an adlayer of OH on Co/Si-terminated CoSi2(110), 1.21 nm² cell; rev-vdW-DF2 (remark: lies above a mixture of thinner and denser layers in rev-vdW-DF2); surface work function at 4.9 adsorbates/nm² 4.26 eV; q_Bader per adsorbate (average, 4.9 nm⁻²) -0.79 e; surface work function at 6.6 adsorbates/nm² 3.91 eV; q_Bader per adsorbate (average, 6.6 nm⁻²) -0.78 e
RuAl [Pm-3m], free-standing 0.57 nm diameter [111] nanowire, 10 atoms per repeat, as Al5Ru5; r2SCAN meta-GGA (remark: this method missed its lab check on elements' work functions; magnetic here, unlike the bulk, perhaps spuriously); work function Φ 4.37 eV
layer of atomic nitrogen adsorbed on silicon-terminated C49-TiSi2(021) (cell axes ordered a < c < b), 1.36 nm² cell; rev-vdW-DF2 (remark: the surface itself rearranges; lies above a mixture of thinner and denser layers in rev-vdW-DF2); surface work function at 7.4 adsorbates/nm² 4.45 eV; q_Bader per adsorbate (average, 7.4 nm⁻²) -2.05 e; surface work function at 11.1 adsorbates/nm² 4.66 eV; q_Bader per adsorbate (average, 11.1 nm⁻²) -2.02 e
initially bare Al(110), after adsorbing 4.4 I per nm², 0.90 nm² cell; rev-vdW-DF2//r2SCAN+rVV10 (remark: r2SCAN+rVV10 missed its lab check on level shifts); WF 4.59 eV; modification-induced work function change, ΔΦ 0.33 eV
TaAs [I4_1md], unsupported (001) film with a thickness of 1.17 nm, made, 8 atomic layers, unlike faces with the top one Ta-terminated; RPBE on rescaled r2SCAN geometries (remark: this method missed its lab check on elements' work functions); work function Φ averaged over both faces 4.44 eV
an adlayer of CH3C on Ru(10-15), 1.35 nm² cell; rev-vdW-DF2; surface work function at 10.3 adsorbates/nm² 3.32 eV; q_Bader per adsorbate (average, 10.3 nm⁻²) -0.43 e; surface work function at 11.1 adsorbates/nm² 3.22 eV; q_Bader per adsorbate (average, 11.1 nm⁻²) -0.44 e; surface work function at 11.8 adsorbates/nm² 3.11 eV; q_Bader per adsorbate (average, 11.8 nm⁻²) -0.44 e
Os [P63/mmc], free-standing 0.46 nm diameter [0001] nanowire, 5 atoms per repeat; RPBE on rescaled r2SCAN geometries (remark: this method missed its lab check on elements' work functions; the relaxation wasn't fully converged); work function Φ 4.37 eV
atomic carbon overlayer on the Ni/Si-terminated (010) surface of NiSi (b < a < c setting), 1.16 nm² cell; rev-vdW-DF2 (remark: the surface itself rearranges; at best metastable in rev-vdW-DF2); surface work function at 12.1 adsorbates/nm² 4.87 eV; q_Bader per adsorbate (average, 12.1 nm⁻²) -1.76 e; surface work function at 13.9 adsorbates/nm² 5.07 eV; q_Bader per adsorbate (average, 13.9 nm⁻²) -1.73 e
pseudomorphic Au on clean TaC(100), 3 monolayers; r2SCAN+rVV10; WF 5.04 eV; minimum interatomic distance between the first monolayer and substrate C 2.17 Å; average Bader charge of the first-layer atoms -0.13 e; size of the outermost atomic layer's Hirshfeld spin moment, per atom 0.00 μ_B; surface d-band center vs. EF, top layer -3.42 eV
NbAs [I41md], free-standing 0.59 nm thick (001) film, 4 atomic layers, unlike faces with the top one Nb-terminated, with 8.3 O atoms/nm² adsorbed in an ordered layer on the top face; r2SCAN meta-GGA (remark: this method missed its lab check on elements' work functions); work function Φ averaged over both faces 5.29 eV
adlayer of RuCp on Ru/Si-terminated CsCl-type RuSi(110), 0.97 nm² cell; rev-vdW-DF2 (remark: at best metastable in rev-vdW-DF2; a forced packing, past saturation); surface work function at 5.1 adsorbates/nm² 3.66 eV; q_Bader per adsorbate (average, 5.1 nm⁻²) -0.20 e
TiN [Fm-3m], free-standing 0.49 nm diameter [110] nanowire, 6 atoms per repeat, as Ti3N3; r2SCAN meta-GGA (remark: this method missed its lab check on elements' work functions; magnetic here, unlike the bulk, perhaps spuriously); work function Φ 3.60 eV
RhSi [P2_13], freestanding NW (wire axis ∥ [110], D = 1.16 nm), 54 atoms per repeat, as Rh27Si27; RPBE on rescaled r2SCAN geometries (remark: this method missed its lab check on elements' work functions); work function Φ 4.60 eV
an adlayer of atomic Rh on Rh(211), 1.07 nm² cell; rev-vdW-DF2 (remark: lies above a mixture of thinner and denser layers in rev-vdW-DF2); surface work function at 3.7 adsorbates/nm² 5.07 eV; q_Bader per adsorbate (average, 3.7 nm⁻²) -0.04 e; surface work function at 7.5 adsorbates/nm² 5.08 eV; q_Bader per adsorbate (average, 7.5 nm⁻²) -0.04 e; surface work function at 9.4 adsorbates/nm² 5.08 eV; q_Bader per adsorbate (average, 9.4 nm⁻²) -0.03 e
pseudomorphic Pt on Nb(100), 3 monolayers; r2SCAN+rVV10; WF 5.33 eV; minimum interatomic distance between the first monolayer and substrate Nb 2.67 Å; average Bader charge of the first-layer atoms -0.86 e; size of the outermost atomic layer's Hirshfeld spin moment, per atom 0.00 μ_B; surface d-band center vs. EF, top layer -2.21 eV
single Rh atom on freestanding pristine monolayer 1T-TiS2, where it lands, in a periodic sheet of 48 atoms; r2SCAN+rVV10; work function on the side with the atom 5.83 eV